First-principles data

tetragonal Mg4Sc5Ni (P4/mmm), +1% uniaxial strain along [001] by r²SCAN → cell length a 3.211 Å, lattice parameter c 21.27 Å, volumetric mass density 2.883 g/cm^3, average nearest-neighbour interatomic distance 3.056 Å, smallest first-neighbour distance of scandium 2.720 Å, d_max from Sc to its first coordination shell 3.268 Å